Computed values

[AM05] ordered HgSe0.75S0.25 (Amm2), -4.5% uniaxial deformation along [010], cell otherwise fixed: energy relative to the unstrained cell = 12.69 meV/atom, uniaxial stress, positive in tension = -3.217 GPa
[r2SCAN+D3(BJ)] Lu2PbI2 (R-3m), under biaxial strain of -1.5% in the (0001) plane: energy relative to the unstrained cell = 3.960 meV/atom, mean in-plane stress, positive in tension = -1.213 GPa
[PBEsol] Cs3TlF4 (R3m), under biaxial strain of -1% in the (0001) plane: energy relative to the unstrained cell = 0.515 meV/atom, mean in-plane stress, positive in tension = -0.323 GPa
[rVV10] Bi2OS2 (P4/nmm), shear strain of +6.75% between the [001] and [100] directions: energy relative to the unstrained cell = 4.322 meV/atom, shear stress = 0.889 GPa
[SCC-DFTB (tight binding)] silicon (Si) (C2/m), under biaxial strain of +3% in the (001) plane: energy relative to the unstrained cell = 19.10 meV/atom, mean in-plane stress, positive in tension = 4.674 GPa
[PBEsol] ordered ZnS0.5Te0.5 (P3m1), under biaxial strain of +1.2% in the (11-20) plane: energy relative to the unstrained cell = 2.336 meV/atom, mean in-plane stress, positive in tension = 1.326 GPa
[rev-vdW-DF2] SnS (P3m1), -0.75% biaxial strain in the (0001) plane (remark: doubtful: it relaxed to a cell whose proportions differ from the given one's by over 8%): energy relative to the unstrained cell = 0.576 meV/atom, mean in-plane stress, positive in tension = -0.414 GPa
[r²SCAN] MgBi4O8 (P-1), -2% biaxial strain in the (001) plane: energy relative to the unstrained cell = 6.819 meV/atom, mean in-plane stress, positive in tension = -3.684 GPa
[MACE-MPA-0 (machine-learned potential)] ordered Ba0.5Sr0.5O2 (Cmmm), under biaxial strain of -0.5% in the (100) plane: energy relative to the unstrained cell = 0.425 meV/atom, mean in-plane stress, positive in tension = -0.849 GPa
[N12] MgPb3Sn2Se6 (P3m1), shear strain of +1.8% between the [11-20] and [1-100] directions: energy relative to the unstrained cell = 0.675 meV/atom, shear stress = 0.455 GPa
[CHGNet 0.3.0 (machine-learned potential)] SrAg5 (P6/mmm), +1.5% biaxial strain in the (11-20) plane: energy relative to the unstrained cell = 1.911 meV/atom, mean in-plane stress, positive in tension = 0.953 GPa
[PBEsol] ordered Cd0.25Zn0.75Te (P-4m2), +1.6% biaxial strain in (001), no Poisson relaxation: energy relative to the unstrained cell = 4.692 meV/atom, mean in-plane stress, positive in tension = 1.543 GPa